Computed values

With r2SCAN+rVV10, we obtain for a slab model of the monoclinic Hf0.5Zr0.5O2 (001) surface (P21/c, free-standing, 6 cation layers) (Hf/Zr planar ordering, 2×1 surface supercell, bare, 1 Be_Hf and 1 V_O per 53 Å² cell, dopants in the second cation layer at the face that was at the lower vacuum level before doping) (remark: not checked against measurements) an effective coordination number averaged over Be sites of 3.9, an average length of the bonds formed by beryllium of 1.706 Å, an average net Bader charge per Be atom of 1.75 e, a nearest oxygen vacancy–beryllium distance of 3.19 Å and an average change in bond vectors far from the dopants of 0.07 Å.